First-principles data

formula & space group & case & theory & remark & formation energy [eV] \\
\hline
Au3La2Zn6 & P31m & neutral Au_La center, pure-element reservoirs, 33-atom supercell & r2SCAN+D4 & doubtful & 2.52 \\
Au2SnTi & P4/mmm & neutral Ti_Au center, pure-element reservoirs, 32-atom supercell & AM05 & doubtful: it includes the strain energy of another functional's geometry & -0.33 \\
As2PTe3Y6 & P-1 & neutral P_As center, pure-element reservoirs, 36-atom supercell & PET-MAD-S 1.6 (machine-learned potential) & - & -0.20 \\
Ge13Sn & P1 & neutral Sn_i center, 28-atom cell, Sn-rich growth conditions & DFT (PBEsol) & doubtful: a label or description may not fit the structure that was computed & 3.21 \\
Sc4Al3N7 & C2/m & neutral Al vacancy (site 2 of 2), 42-atom cell, from the pure elements & DFT (PBEsol) & doubtful & 8.00 \\
Bi3SeTe2 & P-3m1 & neutral Te_Se center, pure-element reservoirs, 36-atom supercell & HSE06 hybrid DFT & doubtful: it includes the strain energy of another functional's geometry & 0.42 \\
Hg3ZnSe2Te2 & R3m & neutral Hg vacancy (site 3 of 3), 32-atom cell, from the pure elements & DFT-LDA & doubtful: it includes the strain energy of another functional's geometry & 1.42 \\
Ni2SnY5 & Fmmm & neutral Vac_Sn center, pure-element reservoirs, 32-atom supercell & DFT (PBEsol) & - & 2.84 \\
Cd4HgMgS6 & Cm & neutral Vac_S center (site 4 of 6), pure-element reservoirs, 36-atom supercell & r2SCAN meta-GGA & - & 2.23 \\
AlGaSe3 & - & neutral Al_Ga center in a sheet, pure-element reservoirs, 30-atom supercell & DFT (PBEsol) & - & -0.60 \\
Ti2NbZn & I4/mmm & neutral N interstitial, 36-atom cell, from the pure elements & DFT (PBEsol) & - & -2.81 \\
CMo2Si2Y & P4/mmm & neutral Vac_Y center, pure-element reservoirs, 48-atom supercell & DFT (PBEsol) & - & 4.81 \\
B4HfNb2 & Immm & neutral O_i center, pure-element reservoirs, 35-atom supercell & r2SCAN meta-GGA & - & 0.01 \\
B4Co4TaY & P4/mmm & neutral Vac_B center (4-fold site), pure-element reservoirs, 40-atom supercell & DFT (PBEsol) & - & 2.46 \\
Ag2Ca4Sr & P21/m & neutral Vac_Sr center, pure-element reservoirs, 28-atom supercell & MACE-MPA-0 (machine-learned potential) & - & 1.23 \\
N6VW5 & P-6m2 & neutral Va_W center (site 2 of 3), pure-element reservoirs, 48-atom supercell & r2SCAN meta-GGA & doubtful & -2.86 \\